First-principles data

compound & case & functional & remark & result \\
\hline
gaseous TaH⁺ & quartet, cation of: tantalum monohydride & B2GP-PLYP-D3(BJ)//ωB97X-D3(BJ) & the doublet is spin-contaminated, so the true gap may differ much & doublet-state electronic energy with respect to the quartet state 0.37 eV \\
gaseous IrCl(OH) & name: chloro(hydroxo)iridium & B2GP-PLYP-D3(BJ)//ωB97X-D3(BJ) & the doublet is spin-contaminated, so the true gap may differ much & doublet-state electronic energy with respect to the quartet state 0.34 eV \\
gaseous CoO(OH)2 & name: dihydroxooxocobalt & PBE0-D3(BJ)//ωB97X-D3(BJ) & the doublet is spin-contaminated, so the true gap may differ much & doublet-state electronic energy with respect to the quartet state 0.54 eV \\
gaseous FeOF2⁺ & quartet, cation of: difluorooxoiron & r2SCAN-D4//ωB97X-D3(BJ) & the doublet is spin-contaminated, so the true gap may differ much; a ground state's spin is unsure & doublet-state electronic energy with respect to the quartet state 0.71 eV \\
gaseous CoO2 & name: cobalt dioxide & PBE0-D3(BJ)//ωB97X-D3(BJ) & the doublet is spin-contaminated, so the true gap may differ much; a ground state's spin is unsure & doublet-state electronic energy with respect to the quartet state 0.45 eV \\
gaseous IrOF3⁻ & quartet, anion of: trifluorooxoiridium & ωB97M-V//ωB97X-D3(BJ) & a ground state's spin is unsure & doublet-state electronic energy with respect to the quartet state 0.01 eV \\
gaseous NiS⁺ & quartet, cation of: nickel monosulfide & r2SCAN-D4//ωB97X-D3(BJ) & the doublet is spin-contaminated, so the true gap may differ much & doublet-state electronic energy with respect to the quartet state 0.21 eV \\
gaseous FeCpCl(CO)⁺ & quartet, cation of: carbonylchloro(cyclopentadienyl)iron & r2SCAN-D4//ωB97X-D3(BJ) & - & doublet-state electronic energy with respect to the quartet state 0.18 eV; quartet-to-sextet electronic energy change 0.83 eV \\
gaseous PdOF & name: fluorooxopalladium & PBE0-D3(BJ)//ωB97X-D3(BJ) & the doublet is spin-contaminated, so the true gap may differ much & doublet-state electronic energy with respect to the quartet state 0.26 eV \\
gaseous W(CO)(NH3)⁻ & quartet, anion of: ammine(carbonyl)tungsten & ωB97M-V//ωB97X-D3(BJ) & the doublet is spin-contaminated, so the true gap may differ much; spin-contaminated & doublet-state electronic energy with respect to the quartet state 0.38 eV \\
gaseous MoCl3(OiPr)⁻ & quartet, anion of: trichloro(isopropoxo)molybdenum & B2GP-PLYP-D3(BJ)//ωB97X-D3(BJ) & the doublet is spin-contaminated, so the true gap may differ much & doublet-state electronic energy with respect to the quartet state 0.58 eV \\
gaseous MoCl3(OtBu)⁻ & quartet, anion of: (tert-butoxo)trichloromolybdenum & ωB97M-V//ωB97X-D3(BJ) & the doublet is spin-contaminated, so the true gap may differ much & doublet-state electronic energy with respect to the quartet state 0.45 eV \\
gaseous MoCp2⁺ & quartet, cation of: bis(cyclopentadienyl)molybdenum & B2GP-PLYP-D3(BJ)//ωB97X-D3(BJ) & the doublet is spin-contaminated, so the true gap may differ much & doublet-state electronic energy with respect to the quartet state 0.54 eV \\
gaseous CoCp(NH3)⁺ & quartet, cation of: ammine(cyclopentadienyl)cobalt & B2GP-PLYP-D3(BJ)//ωB97X-D3(BJ) & the doublet is spin-contaminated, so the true gap may differ much & doublet-state electronic energy with respect to the quartet state 0.65 eV \\
gaseous MoFCl3⁻ & quartet, anion of: trichlorofluoromolybdenum & B2GP-PLYP-D3(BJ)//ωB97X-D3(BJ) & the doublet is spin-contaminated, so the true gap may differ much & doublet-state electronic energy with respect to the quartet state 0.50 eV \\
gaseous Co(SiH3)⁻ & quartet, anion of: (silyl)cobalt & PBE0-D3(BJ)//ωB97X-D3(BJ) & the doublet is spin-contaminated, so the true gap may differ much; a ground state's spin is unsure & doublet-state electronic energy with respect to the quartet state 0.08 eV \\
gaseous IrMeCl2⁺ & quartet, cation of: dichloro(methyl)iridium & ωB97M-V//ωB97X-D3(BJ) & a ground state's spin is unsure & doublet-state electronic energy with respect to the quartet state 0.03 eV \\
gaseous Ru(PMe3)⁺ & quartet, cation of: (trimethylphosphine)ruthenium & B2GP-PLYP-D3(BJ)//ωB97X-D3(BJ) & the doublet is spin-contaminated, so the true gap may differ much & doublet-state electronic energy with respect to the quartet state 0.59 eV \\
gaseous MoCpBr2 & name: dibromo(cyclopentadienyl)molybdenum & ωB97M-V//ωB97X-D3(BJ) & the doublet is spin-contaminated, so the true gap may differ much & doublet-state electronic energy with respect to the quartet state 0.28 eV \\
gaseous MoO(NH2) & name: amidooxomolybdenum & PBE0-D3(BJ)//ωB97X-D3(BJ) & the doublet is spin-contaminated, so the true gap may differ much & doublet-state electronic energy with respect to the quartet state 0.59 eV \\
gaseous TaFCl & name: chlorofluorotantalum & PBE0-D3(BJ)//ωB97X-D3(BJ) & the doublet is spin-contaminated, so the true gap may differ much; a ground state's spin is unsure & doublet-state electronic energy with respect to the quartet state 0.26 eV \\
gaseous RuMe2⁻ & quartet, anion of: dimethylruthenium & PBE0-D3(BJ)//ωB97X-D3(BJ) & a ground state's spin is unsure & doublet-state electronic energy with respect to the quartet state 0.12 eV \\
gaseous TaCl⁺ & quartet, cation of: tantalum monochloride & r2SCAN-D4//ωB97X-D3(BJ) & the doublet is spin-contaminated, so the true gap may differ much & doublet-state electronic energy with respect to the quartet state 0.31 eV \\
gaseous FeI2(CO)2⁻ & quartet, anion of: dicarbonyldiiodoiron & PBE0-D3(BJ)//ωB97X-D3(BJ) & - & doublet-state electronic energy with respect to the quartet state 0.40 eV \\